Computed values

According to r2SCAN+rVV10, the reaction MoO2Cl2 → MoO2Cl* + Cl* at a full inhibitor layer of hexamethyldisilazane (bound by SiMe3(NHSiMe3) → Si2C6H18N* + ½ H2; 1.7 per nm²), less one molecule per cell, on clean TiN(100) surface (1.78 nm² cell) (remark: its electronic state is in doubt) has a Bader charge on the reacting Ti atom in the transition state of 1.89 e, a Bader charge on the reacting Mo atom in the transition state of 1.71 e and a Bader charge on the reacting Cl atom in the transition state of -0.74 e.